ScZrTaO₆ (space group #102), neutral tantalum-site vacancy (V_Ta), supercell size: 36 atoms
functional: PBEsol
net magnetic moment of the simulation cell (spin only): 5 μ_B
largest single-site spin moment (m_max): 0.953 μ_B

ordered Hf₀.₅Zr₀.₅SeTe (space group #164), neutral zirconium-site vacancy (V_Zr), supercell size: 48 atoms
functional: optB88-vdW
remark: doubtful: the cell, or its vacuum, may be too small for this result
density of states N(E) averaged over approximately EF ± 0.4 eV: 0.218 states/eV per atom

W2TiMoTe8 (space group P3m1), As substituting for Te (site 8 of 8), 1 in 24
functional: LDA
density of states N(E) averaged over approximately EF ± 0.4 eV: 0.373 states/eV per atom

Y₃Pd₂Al (space group #123)
functional: WC
remark: doubtful: it includes the strain energy of another functional's geometry
E_form: -0.74 eV/atom